## porous organosilicate glass (SiCOH) with two methyl groups to three Si (modelled as Si27C18O45H54), reaction Si-CH3 + HCl → Si-Cl + CH4 of one molecule with one Si-CH3 bond, at one 1.84 Å bond picked for a low transition state, with the attacked Si bonded to O at 1.62, O at 1.62, O at 1.63 and C at 1.84 Å, and the leaving C to 3 H and 1 Si at angles of 111°, 111° and 112° to the bond
r2SCAN+rVV10 results
remark: this method missed its lab check on reaction energies; the glass is a bond-switching model
Gibbs energy of reaction Δ<sub>r</sub>G (25 °C, by-product as a free gas, all partial pressures 1 bar): -0.96 eV
Gibbs energy of reaction Δ<sub>r</sub>G (400 °C, by-product as a free gas, all partial pressures 1 bar): -0.90 eV
Gibbs energy of reaction Δ<sub>r</sub>G (900 °C, by-product as a free gas, all partial pressures 1 bar): -0.79 eV

## amorphous organosilicate dielectric (SiCOH) averaging 0.33 methyl groups per silicon atom (simulated as Si<sub>30</sub>C<sub>10</sub>O<sub>55</sub>H<sub>30</sub>), reaction Si-O + HCl → Si-Cl + H-O of one molecule with one Si-O bond, at one 1.62 Å bond picked as typical, with the attacked Si bonded to 4 O, and the leaving O to 2 Si at an angle of 137° to the bond
r2SCAN+rVV10 results
remark: this method missed its lab check on reaction energies; the glass is a bond-switching model
Gibbs free energy of reaction at 25 °C with each gas at 1 bar: 1.65 eV
Gibbs free energy of reaction at 400 °C with each gas at 1 bar: 2.21 eV
Gibbs free energy of reaction at 900 °C with each gas at 1 bar: 2.93 eV